Q: What does ωB97M(2) with measured sublimation enthalpies give for the reaction MoO2(acac)2(g) + chd(g) → Mo(s) + C6H6(g) + 4 CH3CHO(g) + 2 CO(g) (acac: acetylacetonate, chd: 1,3-cyclohexadiene) (remark: the same calculation in ωB97M-V missed its lab check)?
A: The ΔH(298 K) of reaction is 3.54 eV.

Q: What does CCSD(T) with measured sublimation enthalpies give for the reaction Ru(EtCp)(dmpd)(g) + 14 O2(g) → Ru(s) + 14 CO2(g) + 10 H2(g) (dmpd: 2,4-dimethylpentadienyl)?
A: The ΔH(298 K) of reaction is -58.62 eV.